Calculated properties

ZrIn2Ga (space group P4/mmm, #123), Nb on the Zr site (Nb_Zr), sublattice concentration 1/8; HSE; D(E) averaged from about 0.4 eV below to about 0.4 eV above E_F 0.353 states/eV per atom
Li2SrAsH (100) (space group Cmcm, #63), 6.3 Å thin film; GGA-PBEsol; calculated smallest valence-to-conduction band gap at the same k-point 1.417 eV
Zr6PS9Te2, 2D form, distant pair; r²SCAN; cell length a 12.89 Å; cell parameter along the b axis 22.59 Å; thickness excluding van der Waals radii 3.576 Å; minimum distance between the two phosphorus atoms 5.941 Å
Mg6CuGaO8 (space group P4/mmm, #123), neutral O vacancy (V_O) (next to 2 Ga and 4 Mg), simulation box of 32 atoms; SG4; D(E) averaged from about 0.4 eV below to about 0.4 eV above E_F 0.086 states/eV per atom
Fe3N2 (001) (space group Pnma, #62), 11.0 Å thin film; HSE; WF 4.32 eV
HfWNiSi3 (space group Pm); r²SCAN; cell length a 3.652 Å; cell parameter along the b axis 3.642 Å; c-axis lattice parameter 6.876 Å; density ρ 9.520 g/cm^3; mean nearest-neighbour (NN) spacing 2.492 Å; avg. distance from W to its 10 NNs 2.596 Å
TlCuS (space group P4/nmm, #129), Zn on the Cu site (Zn_Cu), sublattice concentration 1/8; HSE; calculated max. energy gap near E_F 0.327 eV; calculated HOMO-LUMO gap 0.000 eV
Pb8Se3S3Te2 (space group F222, #22); PET-OMat-S (machine-learned potential); maximum zone-centre vibrational frequency of the computational cell 176.2 cm^-1
Ti3Ni (001) (space group Cmcm, #63), 6.1 Å thin film; GGA-PBEsol; calculated electronic band gap 0.00 eV
Cs2Co3S4 (space group C2/m, #12), Rb on the Cs site (Rb_Cs), sublattice concentration 1/8; GGA-PBEsol (remark: doubtful: it relaxed to a cell whose proportions differ from the given one's by over 8%); D(E) averaged from about 0.4 eV below to about 0.4 eV above E_F 0.793 states/eV per atom; spin polarization near the Fermi level 3.30 %; total magnetic moment per cell 8.515 μ_B; maximum local spin moment 0.755 μ_B
Cr2MnPd9 (space group P4/mmm, #123), Zn on the Pd site (Zn_Pd) (site 3 of 4), sublattice concentration 1/36; r²SCAN; D(E) averaged from about 0.4 eV below to about 0.4 eV above E_F 1.083 states/eV per atom; spin polarization near the Fermi level 33.84 %; maximum local spin moment 4.310 μ_B
Y8Sb3Te4S (space group R-3m), Mn substituting for Sb, 1 in 6; HSE; D(E) averaged from about 0.4 eV below to about 0.4 eV above E_F 0.343 states/eV per atom
Ti5Rh3 (space group Im-3m, #229), Cu on the Rh site (Cu_Rh), sublattice concentration 1/12; optB88-vdW (remark: doubtful: it includes the strain energy of another functional's geometry); substitutional energy 1.58 eV
MgI2 (space group R-3m, #166), 2D form, 1L; r²SCAN+rVV10; hole effective mass m_h* harmonically averaged over directions 0.612 m_0
Sc12Ga2AlZn (space group Imm2, #44); GAM (remark: doubtful: it includes the strain energy of another functional's geometry); mixing energy relative to Sc6GaAl and Sc6GaZn in the P-6m2 structure -0.504 meV/atom
WSi3C4 (010) (space group Cm, #8), 4.6 Å thin film; HSE; calculated electronic band gap 0.59 eV
WCo (space group R-3m, #166); MS0; D(E) averaged from about 0.2 eV below to about 0.2 eV above E_F 0.705 states/eV per atom; avg. Fermi velocity v_F 5.073 10⁵ m/s; spin polarization near the Fermi level -4.69 %; maximum local spin moment 1.662 μ_B
SrAgO2 (space group P4/mmm); GGA-PBEsol; cell length a 4.167 Å; c-axis lattice parameter 3.342 Å
MgAl2SnO6 (space group R3, #146); r²SCAN; polycrystalline shear modulus in the Voigt-Reuss-Hill approximation 120.1 GPa; polycrystalline Young's modulus (Hill) 301.6 GPa; c11 402.8 GPa; c12 151.2 GPa; c13 102.1 GPa; c33 343.9 GPa
IrAu8 (space group I4/mmm, #139), Cu on the Au site (Cu_Au) (next to 11 Au and 1 Ir), 12.5% Cu doping; HSE; D(E) averaged from about 0.4 eV below to about 0.4 eV above E_F 0.387 states/eV per atom
NbPd14Au (space group P4/mmm, #123), neutral Pd vacancy (V_Pd) (site 1 of 5), 32-atom supercell, referenced to the pure elements; r²SCAN+SOC; defect formation energy 1.64 eV
Zr2Co2Sn (100) (space group P4/mbm, #127), 7.1 Å thin film; r²SCAN; specific surface energy 1.88 J m⁻²
Na2MoCl4F2 (space group C2/m, #12); r²SCAN; total magnetic moment per atom 0.22 Bohr magnetons per atom
BiTeSe4 (space group P2/m); r²SCAN+D3(BJ); E_f -0.09 eV atom⁻¹